We ran ωB97X-D3(BJ) on gaseous TaF5(NH3)⁺ (doublet, in loosely held pieces, cation of: amminepentafluorotantalum) and found that its zero-point energy E_ZP is 1.236 eV. When the gas-phase reaction Mo(NEtMe)5 → Mo(NHMe)(NEtMe)4 + C2H4 is calculated with transition-state theory on PBE0-D3(BJ) (remark: not checked against measurements), the log10(k∞/s⁻¹) at 200 °C is -16.1, the log10(k∞/s⁻¹) at 300 °C is -11.0 and the log10(k∞/s⁻¹) at 400 °C is -7.5. When a 4-atom Rh cluster on bare TiN(100) (lowest form found, unreacted with the surface) is calculated with PBEsol (remark: the same calculation in r2SCAN+rVV10 missed its lab check), the −E_form per atom of the adsorbed cluster, relative to isolated adatoms (positive = stable) is 0.64 eV, the dissociation energy for loss of one atom as an isolated adatom is 0.94 eV, the energy per atom relative to the bulk metal is 1.51 eV, the cohesive energy per atom of the adsorbed cluster, including its bonding to the surface, vs. free atoms (positive = bound) is 5.17 eV and the E_frag (2 + 2 atoms, fragments adsorbed) is 1.09 eV. We ran r2SCAN with HSE06 band edges on aluminum-site iron in rhombohedral aluminum trifluoride (remark: a further charge may be stable; the carriers may be the host's own; a charge may not be stable; this method missed its lab check) and found that its highest stable charge q is 2 e. When hafnium monosilicide [Pnma] (0.2 at.% excess Hf) is calculated with RPBE + dilute-defect thermodynamics (remark: the same calculation in r2SCAN missed its lab check on diffusion in compounds), the apparent activation energy for diffusion parallel to c by the Si vacancy mechanism at 300 °C, formation and migration energies combined is 3.30 eV, the E_a = E_f + E_m for diffusion along [001] mediated by Hf antisite-vacancy pairs at 300 °C, effective value is 2.99 eV and the apparent activation energy for diffusion parallel to c by the Si interstitial mechanism at 300 °C, formation and migration energies combined is 7.93 eV. When an adlayer of CH on Pt(111) (1.29 nm² cell) is calculated with RPBE//rev-vdW-DF2 (remark: lies above a mixture of thinner and denser layers in rev-vdW-DF2), the ΔE_f per adsorbate at 13.2 nm^-2 vs. CH4(g) and H2(g), mean is 2.04 eV. When gaseous NbCl⁺ (quartet, cation of: niobium monochloride) is calculated with ωB97X-D3(BJ), the Hirshfeld charge on Nb is 1.01 e, the Hirshfeld charge on Cl is -0.01 e, the Hirshfeld spin population ρ_spin(Nb) is 2.97 and the Hirshfeld spin population ρ_spin(Cl) is 0.03. We ran B3LYP-D4/C-PCM with no outer waters on [PO2(OH)2]⁻(aq) (tetrahedral, singlet) and found that its largest harmonic wavenumber is 3764 cm⁻¹.